Calculated properties

DFT (r2SCAN) predicts that the Σ85 (11 7 0)[001] symmetric tilt grain boundary in bcc Mo has a radius of the largest empty sphere, measured to the nearest atom center of 2.07 Å.
RPBE//r2SCAN+rVV10 predicts that the reaction BH2* → BH* + H* (decomposition of an adsorbed fragment; the group's H moves to a surface Ge atom that is three or more bonds from its site, and its B atom bonds to a surface Ge atom that is bonded to its site) at the two atoms of one dimer (Ge-BH2 and Ge-H) on otherwise bare Si(001)-2×1 with a single-atomic-layer Ge termination (2.36 nm² surface cell) (remark: r2SCAN+rVV10 missed its lab check on barriers; the surface rearranged as it relaxed) has an activation barrier of 1.73 eV and a reverse reaction barrier of 1.08 eV.
DFT (r2SCAN) gives polar orthorhombic (Pca21) ZrO2 with Gd on 6.25% of the cation sites and compensating vacancies on 1.56% of the O sites ((001) film at -3% biaxial strain, one quasi-random Zr30Gd2O63 cell, uniform polarization reversal through the tetragonal structure) (remark: the same calculation in r2SCAN+rVV10 missed its lab check; real films switch at far lower fields) an ideal coercive field from the steepest point of the switching energy profile, forward of 8.4 MV/cm and a backward-switching intrinsic Ec, from the steepest gradient of the energy–polarization path of 5.6 MV/cm.
optB88-vdW//r2SCAN+rVV10 gives the reaction [C2H5O]* + HfCp(NMe2)3 → NMe2* + [C2H5O]Hf(C5H5)(NMe2)2 (HfCp(NMe2)3 = (cyclopentadienyl)tris(dimethylamido)hafnium) at a full inhibitor layer of ethanol (bound by EtOH → C2H5O* + ½ H2; 5.7 per nm²), less one molecule per cell, on bare Ru(0001) (1.57 nm² cell) (remark: not checked against measurements; the separated products may be too high) a ΔE_rxn (separated reactants → separated products) of 0.29 eV.
hybrid DFT (HSE06) gives a vacancy of Zr in HfZrO4 (Pc) (net spin 1 μB at charge -3 and 0 μB at charge -4, in a metastable form at charge -4) (remark: one charge is never the lowest (negative U)) a (3-/4-) transition level above the valence band of 1.82 eV and a (3-/4-) transition level below the conduction band of 3.80 eV.
ωB97M-V//r2SCAN+rVV10 gives the etch step *NH2 + *NH → *N + NH3(g) (NH3 forming from NH2 and a neighbouring NH; once the site has reacted with 3 HF) on bare AlN(10-10) surface (0.93 nm² surface cell) (remark: not checked against measurements; the initial surface may have a lower form) a reaction energy including product desorption of 4.92 eV and a reaction energy with the products still adsorbed of 2.81 eV.
LAK on r2SCAN geometries gives an In atom (bonded to 6 O at 2.10 to 2.44 Å) in a-InGaZnO (In:Ga:Zn = 3:1:1) (melt-quench model no. 3, without defects) (remark: such values missed their lab check, which had only other elements; a learned potential made the glass) a C_Q(¹¹⁵In) of -271 MHz.
HSE06 on r2SCAN geometries gives an O atom (neighbours Ga at 1.87 Å (which has 4 O), Zn at 1.92 Å (4 O), Zn at 2.05 Å (4 O), In at 2.27 Å (6 O); 3.22 Å from the defect) at interstitial H (charge -1; as H on metal; nearest metals Ga at 1.5 Å, In at 2.3 Å, Zn at 2.5 Å, Zn at 2.5 Å and Zn at 3.1 Å) in amorphous In-Ga-Zn oxide (In:Ga:Zn = 1:1:4) (remark: such values missed their lab check; a learned potential made the glass; usually not the lowest form at this charge; includes a lasting rearrangement of the glass) a ¹⁷O C_Q of 2.29 MHz and an EFG asymmetry parameter η of 0.52.
DFT (r2SCAN) predicts that Mg on the Hf site complexed with an O vacancy defect in HfO2 (hafnium(IV) oxide) (No. 29) (minimum-energy configuration at every charge state) (remark: not checked against measurements) has a (0/-) acceptor level above the valence band of 3.67 eV, a pressure derivative of the (0/-1) level position above the valence-band maximum of 1 meV/GPa and a ∂(E_CBM − ε(0/-1))/∂P of 10 meV/GPa.
hybrid DFT (HSE06) predicts that Si-site P complexed with H in the vicinity of the Si(001)–SiO2 interface (3.7 Å deep in Si, measured from interface 1) (remark: one site in one model) has a net spin moment, q = 0 of 0.00 μB.
HSE06-D3(BJ)//r2SCAN+rVV10 gives the reaction O-H* + MoCl5 → O-MoCl4* + HCl at a full inhibitor layer of pinacolborane (bound by HBpin + H* → BC6H12O2* + H2; 2.8 per nm²), less one molecule per cell, on amorphous SiO2 surface bearing 4.1 OH groups per nm² (1.45 nm² supercell) (remark: not checked against measurements; one patch of a glass that a learned potential made; the slab has a lower form) a saddle-point energy relative to the isolated reactants of 0.29 eV, a ΔE‡ (from the adsorbed state) of 1.18 eV, a shift of the transition-state energy by the inhibitor, inhibited less uninhibited surface, each at its best site of 0.80 eV, a ΔE_rxn (separated reactants → adsorbed products) of -0.19 eV and a ΔE_rxn (separated reactants → separated products) of 0.16 eV.
harmonic transition-state theory on RPBE//rev-vdW-DF2 predicts that the formation of CHC* and CH* from CHCCH* on (10-11)-oriented hexagonal MoSi2 with a terminating Si layer has a lg(k_fwd/s⁻¹) at 200 °C of -7.3, a lg(k_fwd/s⁻¹) at 300 °C of -3.7, a lg(k_fwd/s⁻¹) at 400 °C of -1.2 and a log10 of the site-normalized backward rate constant in s⁻¹ at unit coverages, 300 °C of 0.2.
hybrid DFT (HSE06) gives a regular Si-O bond near the interface of orthorhombic Hf0.5Zr0.5O2(100) on amorphous SiO2 (0.6 Å into the amorphous SiO2 from interface 1, total charge 0, reaction: Si-O + H2 → Si-H + H-O) (remark: one path at one site in one model; may include a change elsewhere in the stack; not checked against measurements) a forward reaction barrier of 2.73 eV, an activation energy of the reverse reaction of 0.67 eV and an EFS − EIS of 2.07 eV.
r2SCAN with semicore states predicts that an O atom (bonded to 2 In, 1 Ga and 1 Zn at 2.00 to 2.16 Å) in amorphous InGaZnO4 of low density (5.53 g/cm³) (defect-free, quenched sample 6) (remark: such values missed their lab check; a learned potential made the glass) has a ¹⁷O C_Q of -3.03 MHz.
scalar-relativistic r2SCAN gives the Pd–Ba pair (neutral atoms, isolated) (CM-frame energies, classical scattering off the repulsive wall of the lowest electronic state found) (remark: not checked against measurements) a momentum-transport cross section for collisions at 100 eV of 5.19 Å², a momentum-transport cross section for collisions at 300 eV of 3.49 Å², a momentum-transport cross section for collisions at 1000 eV of 2.03 Å² and a momentum-transport cross section for collisions at 3000 eV of 1.10 Å².
DD-RSH-CAM gives Ce on C's site in C (Fd-3m) (remark: not converged with the cell's size; less sure for a partly filled d or f shell; not checked against measurements) a (2+/+) double donor level above the valence band of 0.83 eV, a (2+/+) double donor level below the conduction band of 4.73 eV, a (+/0) donor level above the valence band of 1.48 eV, a (+/0) donor level below the conduction band of 4.08 eV, a (0/-) acceptor level above the valence band of 4.94 eV and a (0/-) acceptor level below the conduction band of 0.62 eV.